| Compound | Space group | System | Method | Remark | Result |
|---|---|---|---|---|---|
| IrMoO$_{5}$ | No. 51 | strained +2.4% in shear between [001] and [010] | PET-MAD-S 1.6 (machine-learned potential) | - | energy relative to the unstrained structure 1.493 meV atom⁻¹; shear stress σ$_{s}$ 1.696 GPa |
| NiGa$_{2}$S$_{2}$Se$_{2}$ | No. 5 | - | SevenNet-l3i5 (machine-learned potential) | - | VRH shear modulus G 17.46 GPa; Young's modulus (Voigt–Reuss–Hill average) 45.39 GPa; polycrystalline Poisson's ratio ν (Hill average) 0.300; longitudinal sound velocity v$_{l}$ (polycrystalline) 3.697 km s⁻¹; S-wave velocity of the polycrystalline material 1.976 km s⁻¹; θ$_{D}$ from elastic constants 233.5 K |
| AlGaMgO$_{4}$ | No. 160 | biaxial ε$_{∥}$ = -1.2%, (11$\bar{2}$0) plane | PET-MAD-S 1.6 (machine-learned potential) | - | volume per atom 10.2 Å3/atom |
| Pb$_{4}$SSe$_{2}$Te | No. 47 | - | LDA | doubtful: it includes the strain energy of another functional's geometry | formation energy -0.48 eV/atom |
| In2BP2As | I-4m2 | - | PBEsol | - | crystal density 5.013 g cm⁻³; avg. NN distance r$_{NN}$ 2.332 Å; lattice parameter a 3.791 Å; unit cell dimension c 17.39 Å; average nearest-neighbor distance at the 4-coordinate B site 2.144 Å |
| InScPI | P4mm | at 4.5 GPa | LDA (VWN) | - | computed bandgap 0.00 eV |
| AuBi$_{4}$ | No. 68 | lattice parameters set to AuSn$_{4}$ values | PBE | - | avg. NN distance r$_{NN}$ 2.936 Å; average nearest-neighbor distance at the 4-coordinate Bi site 3.005 Å |
| MgTl$_{2}$C$_{2}$ | No. 164 | - | r2SCAN | - | density of states within about 0.2 eV of the Fermi energy 0.338 states/eV per atom |
| TaSbO$_{5}$ | No. 6 | +1.2% uniaxial deformation along [010] | PBE | - | volume per atom 14.3 Å3/atom |
| Li$_{3}$SrGaTe$_{4}$ | No. 215 | - | PBEsol | - | formation energy -0.70 eV/atom |
| ordered InP$_{0.75}$As$_{0.25}$ | No. 121 | - | r2SCAN | - | electron effective mass 0.06 m_e |
| HgInGaS$_{4}$ | No. 39 | - | PET-OMat-S (machine-learned potential) | - | B$_{0}$ 31 GPa |
| PtGe | No. 166 | lattice parameters set to SnGe values | LDA | - | avg. NN distance r$_{NN}$ 2.392 Å; average nearest-neighbor distance at the 4-coordinate Pt site 2.553 Å |
| HgI$_{2}$ | - | atomically thin sheet | HSE06 | - | computed direct band gap 2.891 eV |
| ScCd$_{2}$ | No. 141 | - | PBE | - | density of states within about 0.4 eV of the Fermi energy 0.844 states/eV per atom |
| K$_{4}$CuAs$_{2}$ | No. 166 | - | PBEsol | - | volume per atom 34.6 Å3/atom |
| ordered Ta$_{0.5}$Nb$_{0.5}$Bi | No. 7 | - | LDA | - | computed bandgap 0.00 eV |
| W$_{2}$C | No. 60 | - | MACE-MPA-0 (machine-learned potential) | - | volume per atom 12.7 Å3/atom |
| Mn$_{2}$FeCo | No. 25 | -2% uniaxial deformation along [001] | r2SCAN | doubtful | density of states within about 0.2 eV of the Fermi energy 1.088 states/eV per atom; Fermi velocity averaged over the Fermi surface 2.830 10⁵ m/s |
| zinc-blende AlAs | No. 216 | -1.2% uniaxial deformation along [001] | GFN1-xTB (tight binding) | - | energy relative to the unstrained structure 0.433 meV atom⁻¹; applied uniaxial stress (σ > 0 for tension) -0.530 GPa |
| Pt$_{3}$Zn$_{3}$AlSn | No. 38 | - | MACE-MPA-0 (machine-learned potential) | - | formation energy -0.42 eV/atom |
| MnRhNiSn | F-43m | at 20 GPa | PBEsol | - | volume per atom 13.0 Å3/atom |
| FePtNi$_{6}$ | No. 123 | +2% uniaxial deformation along [100] | PBEsol | - | unit cell dimension c 7.013 Å; crystal density 11.18 g cm⁻³; avg. NN distance r$_{NN}$ 2.456 Å; smallest first-neighbour distance of platinum 2.527 Å; longest Pt bond length in the first coordination shell 2.570 Å; average transverse strain -0.709 % |
| Pb3HfZr2O9 | P3m1 | +3% biaxial strain in the (0001) plane | LDA | doubtful | hole effective mass (harmonic mean over directions) 1.781 m_e |